According to r2SCAN with HSE06 band edges, the point defect O(i) in CaSnO3 (calcium stannate) [Pnma] has a unpaired electrons (charge +2) of 0.00, a unpaired electrons (charge +1) of 1, a unpaired electrons (charge 0) of 0.00 and a unpaired electrons (charge -2) of 0.00.
According to r2SCAN meta-GGA, a (0001) slab of LaMg2Al9 [R-3m] (top layer half a layer of Mg, then Al) has a work function of 4.03 eV.
At the r2SCAN with HSE06 band edges level, the point defect P(Si) in BaSi2O5 (barium disilicate) [C2/c] (site 8f at 0.07 0.11 0.77, in the growth that favours it most) shows a formation energy with Fermi level at valence band top (charge +1) of -2.68 eV and a formation energy with Fermi level at valence band top (charge -1) of 7.34 eV.
According to r2SCAN meta-GGA, the (102) surface of Ag2AlBS4 [I-4] (ending in S over Ag2AlBS, from the bulk band edges) has an ionization energy of 6.09 eV.
At the DD-RSH-CAM level, the point defect V(Nb) in Ag3NbSe2S2 [Cmm2] shows a transition level above valence band (+1/0) of 0.93 eV, a transition level below conduction band (+1/0) of 2.05 eV, a transition level above valence band (0/-1) of 1.47 eV and a transition level below conduction band (0/-1) of 1.50 eV.
At the r2SCAN with HSE06 band edges level, the point defect N(i) in B4 zinc oxide (remark: further charges may be stable) shows a transition level above valence band (+3/+1) of 0.13 eV, a transition level below conduction band (+3/+1) of 2.40 eV, a transition level above valence band (+1/0) of 1.97 eV and a transition level below conduction band (+1/0) of 0.56 eV.
According to r2SCAN+rVV10 with HSE06 band edges, P on Zn's site in Sr2ZnP2 [Ibam] (remark: further charges may be stable) has a unpaired electrons (charge +3) of 0.00, a unpaired electrons (charge +1) of 0.00, a unpaired electrons (charge 0) of 1 and a unpaired electrons (charge -1) of 0.00.
According to r2SCAN with HSE06 band edges, P on C's site in MgB12C2 [Imma] (in the growth that favours it most) has a formation energy with Fermi level in mid gap of 0.82 eV.
At the r2SCAN+rVV10 level, a random alloy of In0.104Ga0.896Se [R3m] shows a mixing energy of 5.0 meV/atom, an interaction parameter of 0.108 eV per shared site, a density of 5.09 g/cm³ and a volume above Vegard's law of 0.1 %.
At the r2SCAN with HSE06 band edges level, the point defect V(F) in θ-aluminium fluoride (site 8j at 0.12 0.12 0.09, in the growth that favours it most) shows a formation energy with Fermi level in mid gap of -0.37 eV.
According to r2SCAN with HSE06 band edges, interstitial Li in Li2HfF6 [P-31m] has an emission width at 300 K (hole capture at charge 0) of 0.64 eV.
According to HSE06 hybrid DFT, the (S(N)–Si(Ga)) defect complex in wurtzite gallium nitride has a net spin moment (charge +2) of 0 μB.
At the r2SCAN+rVV10 with HSE06 band edges level, the point defect H(i) in AgAlTeSe [I2_12_12_1] shows a transition level above valence band (+1/-1) of 1.05 eV and a transition level below conduction band (+1/-1) of 1.01 eV.
At the r2SCAN meta-GGA level, the (H(i)–H(i)) defect complex in cubic scandia shows a metastable transition level above valence band (-1/-2) of 1.99 eV.
At the HSE06 hybrid DFT level, the (V(O)–H(i)) defect complex in hexagonal lanthana shows a binding energy (positive if they attract) (Fermi level at the host's own trapped hole's level) of -0.32 eV and a binding energy (positive if they attract) (Fermi level at the conduction band's bottom) of 0.24 eV.
According to PBE0, the (C(O)–Zr(Hf)) defect complex in monoclinic hafnia has a binding energy (positive if they attract) (C_O(+4) + Zr_Hf(0) → C_O–Zr_Hf(+4)) of 0.04 eV, a binding energy (positive if they attract) (C_O(+3) + Zr_Hf(0) → C_O–Zr_Hf(+3)) of 0.05 eV, a binding energy (positive if they attract) (C_O(+1) + Zr_Hf(0) → C_O–Zr_Hf(+1)) of 0.11 eV and a binding energy (positive if they attract) (C_O(-2) + Zr_Hf(0) → C_O–Zr_Hf(-2)) of 0.11 eV.